1. Al2GaInP3As (Cm): DFT-PBEsol (remark: doubtful: it includes the strain energy of another functional's geometry) energy relative to the composition-weighted average of Ga2Al2P3As and In2Al2P3As in their Cm forms 2.368 meV/atom